{"compound": "HgIn4As4Se", "space_group": "R3m", "system": "(11-20) surface", "method": "RPBE", "remark": "on (11−20), C nearest to In, O to As and In", "DFT-RPBE energy of side-by-side CO2 dissociation products [eV]": 1.75}
{"compound": "KNaCdP2O7", "space_group": "P21/c", "method": "HSE06", "computed Eg^dir [eV]": 5.52}
{"compound": "Cd(SeH)Br", "space_group": "P6_3mc, #186", "method": "r²SCAN+rVV10", "ΔEf [eV/atom]": -0.54}
{"compound": "PdAu7", "space_group": "Fm-3m, #225", "method": "r²SCAN+rVV10", "K0 [GPa]": 171}